## amorphous In-Ga oxide (In:Ga = 1:1), Ga atom (bonded to 4 O; 2.98 Å from the defect) at interstitial H (charge -1; as a hydroxyl; nearest metals In at 2.4 Å, Ga at 2.5 Å, In at 2.5 Å, In at 2.7 Å and Ga at 3.0 Å)
r²SCAN results
remark: not checked against measurements; a learned potential made the glass; metals trap two of the electrons, and in HSE06 such forms are almost never as stable as charge +1; includes a lasting rearrangement of the glass; without the cell's charged background, about 0.2 eV higher per unit of positive charge; with the core hole its sign may differ
initial-state contribution to the Ga 1s binding energy shift from the average over Ga atoms in the defect-free film: -0.03 eV
initial-state ΔBE(Ga 1s) vs. the same atom without the defect: -0.11 eV

## SiMe3F adsorbed on bare RuAl(110), coverage 1.00 per nm², reacted: split into SiC2H6F (on Ru) and CH3 (on Ru), 1 Si-C bond opened
r2SCAN+rVV10 results
remark: this method missed its lab check; other products may be lower
energy change on reactive adsorption of the gas-phase molecule (negative if exothermic): -1.11 eV

## gaseous LaCl3(AsH3)⁺, doublet, cation of: (arsine)trichlorolanthanum
ωB97X-D3(BJ) results
centre-to-ligand La–Cl distance: 2.582 Å
La–As distance: 3.246 Å
smallest ∠(As–La–Cl): 60 °
θ$_{max}$(As–La–Cl): 61 °
smallest Cl–La–Cl bond angle: 97 °
widest angle at lanthanum between two La–Cl bonds: 98 °

## ferroelectric Pca2_1 HfO$_{2}$(001) film sandwiched between Pd(111) electrodes under short-circuit conditions, sharp-interface monodomain model, 8 cation planes, fcc Pd strained to the film's in-plane cell, cubic fluorite reference for P
LDA on r2SCAN+rVV10 geometries results
remark: the same calculation in HSE06 missed its lab check; the electrode is strained by up to 5.3%; an electrode reconstructed
Φ$_{n}$ (P pointing away from the interface): 2.43 eV
electron injection barrier at the electrode to which the polarization points: 2.80 eV
p-type SBH (polarization away from the interface): 1.90 eV
E$_{F}$ − E$_{V}$ at the interface that the polarisation points towards: 1.54 eV

## vacancy-compensated Zn-doped ZrO$_{2}$ in the antipolar Pbca structure, 6.25% Zn on cation sites, 3.12% V_O on O sites, stress-free, Zr$_{30}$Zn$_{2}$O$_{62}$ SQS supercell, one configuration
r2SCAN+rVV10 results
remark: not checked against measurements
total energy difference with respect to the polar Pca2_1 polymorph: -8.5 meV per formula unit

## ferromagnetic Ni(111) slab with one As-for-Ni substitution 4.0 Å below the surface
rev-vdW-DF2 results
signed vertical distance of As above the clean slab's top atoms: -3.98 Å
off-center displacement of As: 0.03 Å
nearest As–Ni separation: 2.48 Å
q$_{Bader}$(As): -0.03 e
change in the slab's magnetic moment: -2.4 μB
maximum relaxation distance of any host atom: 0.06 Å

## single Ca atom on free-standing graphene with a V4 pore formed by removing a C atom together with its three nearest neighbours, 6 rim atoms each capped by one H
r2SCAN+rVV10 results
remark: not checked against measurements; leaving the opening costs more
barrier to cross the sheet from its landing position: 0.50 eV

## cubic AlSb, Ge replacing Al, q = +1, n$_{def}$ = 1 × 10²⁰ cm⁻³, no scattering by free carriers
r2SCAN + T-matrix and Boltzmann transport results
remark: this method missed its lab check on dopants that give free carriers; the defect's scattering is probably a little low
phonon thermal conductivity k$_{ph}$ at room temperature for a Casimir length of 20 nm: 5.45 W/(m·K)
phonon thermal conductivity k$_{ph}$ at room temperature for a Casimir length of 100 nm: 13.8 W/(m·K)
phonon thermal conductivity k$_{ph}$ at room temperature for a Casimir length of 1000 nm: 28.4 W/(m·K)

## NaCl-type MgO with 4 Be substituted for Mg per 16 formula units, model: one quasi-random cell, film orientation: (111), biaxial strain: +2%, space group: P1
r2SCAN+rVV10 results
remark: not checked against measurements; for one orientation of the dopants
mean bond distance around Be: 1.594 Å
minimum bond length around Be: 1.544 Å
effective coordination number of Be: 2.9
maximum displacement of beryllium atoms from their ideal sites: 1.03 Å
mean bond distance around Mg: 2.099 Å
minimum bond length around Mg: 1.974 Å

## LaAg$_{2}$Si$_{2}$ [I4/mmm], r²SCAN geometry
r²SCAN results
specific Sharvin conductance, (001) plane: 0.361 ×10¹⁵ S/m²
specific Sharvin conductance, (100) plane: 0.355 ×10¹⁵ S/m²
specific Sharvin conductance, (110) plane: 0.344 ×10¹⁵ S/m²
specific Sharvin conductance, (101) plane: 0.363 ×10¹⁵ S/m²
specific Sharvin conductance, (111) plane: 0.354 ×10¹⁵ S/m²

## Mg-Hf co-doped wurtzite GaN with 16.7% Mg and 16.7% Hf on the cation sites, σ = 0, monodomain, single SQS configuration, Ga$_{32}$Mg$_{8}$Hf$_{8}$N$_{48}$
r2SCAN+rVV10 results
remark: not checked against measurements
piezoelectric modulus e$_{33}$: 1.66 C m⁻²
piezoelectric modulus e$_{31}$: -0.51 C m⁻²
piezoelectric modulus e$_{15}$: -0.28 C m⁻²
piezoelectric modulus e$_{31}$,f of a laterally clamped film: -1.25 C m⁻²

## step Ti(C$_{2}$H$_{5}$)(CH$_{3}$)Cl$_{2}$* + H* → Ti(CH$_{3}$)Cl$_{2}$* + C$_{2}$H$_{6}$* on Al$_{3}$Ti(110) with Al termination
r2SCAN+rVV10//rev-vdW-DF2 results
remark: this method puts whole depositions too far uphill; may include the slab's own magnetism
reaction energy for separately adsorbed reactants and products: -0.34 eV

## a-Al$_{2}$O$_{3}$ with a surface OH coverage of 7.2 per nm², inhibitor layer of trimethylamine (bound by NMe3 → NMe3*), simulation cell cross-section 1.11 nm²
optB88-vdW//r2SCAN+rVV10 results
remark: r2SCAN+rVV10 missed its lab check on layers' densities and losses; another form might fill its gaps; one patch of a glass that a learned potential made; the slab has a lower form; this layer may not form
reaction energy per newly adsorbed molecule as the surface density rises from 0 to 0.9 molecules/nm²: -1.47 eV
reaction energy per newly adsorbed molecule as the surface density rises from 0.9 to 1.8 molecules/nm²: 0.04 eV

## NbNiAs2 [Pnma], r2SCAN structure, axes b < a < c
r2SCAN + SOC results
specific Sharvin conductance, (001) plane: 0.241 ×10¹⁵ S/m²
specific Sharvin conductance, (100) plane: 0.296 ×10¹⁵ S/m²
specific Sharvin conductance, (010) plane: 0.321 ×10¹⁵ S/m²
specific Sharvin conductance, (110) plane: 0.315 ×10¹⁵ S/m²
specific Sharvin conductance, (101) plane: 0.294 ×10¹⁵ S/m²
specific Sharvin conductance, (011) plane: 0.316 ×10¹⁵ S/m²

## Ag [Fm$\bar{3}$m], isolated 3.08 nm thick (111) slab, 13-monolayer film, J ∥ [1$\bar{2}$1], 300 K
PBEsol + non-self-consistent spin-orbit coupling on rescaled r2SCAN geometries results
remark: not checked against measurements
ballistic conductance per unit width for a Fermi level shift of -0.2 eV: 32.6 G₀/nm
ballistic conductance per unit width for a Fermi level shift of -0.1 eV: 33.1 G₀/nm
ballistic conductance per unit width for a Fermi level shift of +0.1 eV: 33.8 G₀/nm
ballistic conductance per unit width for a Fermi level shift of +0.2 eV: 33.9 G₀/nm

## HF attack on GeH(GeH$_{3}$)$_{2}$–OH (molecular model of germanium) in water with cleavage of the Ge–O bond, 3 additional explicit water molecules, 1 M etchant, associative mechanism
ωB97M-V/C-PCM//B3LYP-D4 results
remark: this method missed its lab check; the change with temperature is unreliable
log10 of the Eyring rate constant per bond (s⁻¹) at 80 °C and 1 M etchant: 0.8

## t-phase (P42/nmc) HfO$_{2}$ with Gd and Ce dopants on 6.25% and 3.12% of the cation sites and compensating vacancies on 1.56% of the O sublattice, stress-free, Hf$_{29}$Gd$_{2}$CeO$_{63}$ SQS supercell, one configuration
DFT-LDA results
remark: not checked against measurements; 4f levels left out
calculated band gap (counting any defect levels): 2.2 eV

## TiC [Fm$\bar{3}$m], vacancy-mediated migration of Cu, Ti-site substitutional–vacancy pair, vacancy also on the Ti site
r²SCAN results
Bader atomic charge of copper in the transition-state configuration: 0.49 e
Cu magnetic moment at the saddle point: 0.0 Bohr magnetons
relaxation volume at the saddle point: 6.0 Å^3
minimum Cu-C distance at the transition state: 2.06 Å

## CO adlayer on the Si-terminated PtSi(011) surface (axes b < a < c), cell cross-section 1.58 nm^2
RPBE//rev-vdW-DF2 results
remark: not checked against measurements
average adsorption energy per adsorbate at a coverage of 0.6 nm⁻² (negative if bound): -0.34 eV
average adsorption energy per adsorbate at a coverage of 2.5 nm⁻² (negative if bound): -0.34 eV
average adsorption energy per adsorbate at a coverage of 5.1 nm⁻² (negative if bound): -0.32 eV

## CuCl$_{2}$(001) facet, reaction Cu* + 2 Cl* + 2 CH4(g) → Cu vacancy + Cu(CH3)2(g) + 2 HCl(g) at a top Cu atom (originally bonded to 4 Cl), 1.67 nm^2 surface supercell
HSE06-D3(BJ)//r2SCAN+rVV10 results
remark: r2SCAN+rVV10 missed its lab check on which materials etch; a lower magnetic state may exist; its electronic state is in doubt
overall ΔE per removed atom: 6.80 eV

## In-doped 3C-SiC (F-43m) with 6.25% of the C sites substituted (3.0×10²¹ cm⁻³), periodic charge-neutral doping, pristine r2SCAN lattice constants, SOC not included
TASK on r2SCAN geometries results
remark: not checked against measurements; the valence band edge is ill-defined
calculated mean energy of the second-lowest impurity band in the gap (above the valence band edge): 1.63 eV
calculated bottom of the second-lowest impurity band in the gap (above the valence band edge): 1.17 eV
calculated top of the second-lowest impurity band in the gap (above the valence band edge): 2.07 eV
filling of the second-lowest impurity band in the gap: 77 %
share on In of the second-lowest impurity band in the gap: 32 %
share on In's neighbors of the second-lowest impurity band in the gap: 24 %

## amorphous phase of InGaZnO$_{4}$ (270 K/ps quench), O atom (bonded to 3 In and 1 Ga; 3.62 Å from the defect) at an O vacancy (charge +2; the missing O was bonded to 1 In, 1 Ga and 2 Zn; nearest metals In at 2.2 Å, Ga at 2.4 Å, Zn at 2.4 Å, Zn at 2.5 Å and In at 3.6 Å)
r²SCAN results
remark: not checked against measurements; a learned potential made the glass; without the cell's charged background, about 0.2 eV higher per unit of positive charge; with the core hole its sign may differ
initial-state contribution to the O 1s binding energy shift from the average over O atoms in the defect-free film: 0.12 eV
initial-state ΔBE(O 1s) vs. the same atom without the defect: -0.09 eV

## C solute at the 52.2° asymmetric (3 $\bar{4}$ 0)/(2 $\bar{1}$1 10) boundary, Σ75, in FCC Cu, lowest-lying configuration found, 8.34 solute atoms nm⁻²
GGA-PBEsol results
remark: not checked against measurements; the solute changed the boundary's structure; a lower structure may exist
average segregation energy per solute atom, referenced to the solute's most stable site in bulk Cu (negative = bound): -1.34 eV

## amorphous indium zinc oxide with an atomic In:Zn ratio of 5:1, O atom (bonded to 4 In; 3.99 Å from the defect) at interstitial H (charge -1; as H on metal; nearest metals Zn at 1.6 Å, In at 1.9 Å, In at 2.9 Å, Zn at 3.1 Å and In at 3.5 Å)
HSE06 on r2SCAN geometries results
remark: such values missed their lab check; a learned potential made the glass; usually not the lowest form at this charge
nuclear quadrupole coupling constant C_Q of ¹⁷O: -1.59 MHz